Calculated properties

With PBEsol, we obtain for alpha′-Ag3In (+1.5% biaxial strain in the (110) plane) a lowest zone-center optical phonon frequency (negative if imaginary) of 90.31 1/cm. Calculations on Bi2TiAlO6 in Fm-3m, #225 with SevenNet-0 (machine-learned potential) yield a lowest zone-center optical phonon frequency (negative if imaginary) of -204.6 1/cm. Calculations on A7 Sb with PBEsol yield a lowest zone-center optical phonon frequency (negative if imaginary) of 92.64 1/cm. Calculations on tetragonal CsAuCl3 perovskite in I4/mmm (+0.8% uniaxial strain along [001]) with PBEsol yield a lowest zone-center optical phonon frequency (negative if imaginary) of 35.95 1/cm. Calculations on an isolated sheet of BO2N (+1% uniaxial strain in its plane, at right angles to a shortest lattice vector) with PBEsol yield a lowest zone-center optical phonon frequency (negative if imaginary) of 201.3 1/cm. With PBEsol, we obtain for LaAg2 in P6/mmm, #191 a lowest zone-center optical phonon frequency (negative if imaginary) of 75.49 1/cm. With PET-OMat-S (machine-learned potential), we obtain for ScAlAs2 in R3m a lowest zone-center optical phonon frequency (negative if imaginary) of 47.40 1/cm. Calculations on In2NAs in P-4m2, #115 with PET-OMAD-S (machine-learned potential) yield a lowest zone-center optical phonon frequency (negative if imaginary) of 77.83 1/cm. Calculations on HfZrSi2O8 in Cm with r2SCAN yield a lowest zone-center optical phonon frequency (negative if imaginary) of 117.5 1/cm, a direction-averaged optical dielectric constant of 3.584 and a static refractive index n(0) averaged over directions of 1.893. With PET-OMat-S (machine-learned potential), we obtain for Au2PbGeSe4 in I-4, #82 a lowest zone-center optical phonon frequency (negative if imaginary) of -27.31 1/cm. With MACE-MPA-0 (machine-learned potential), we obtain for Cd2Mg3S3Se2 in R3m, #160 a lowest zone-center optical phonon frequency (negative if imaginary) of 31.88 1/cm. With LDA, we obtain for ε-CoSi a lowest zone-center optical phonon frequency (negative if imaginary) of 204.9 1/cm.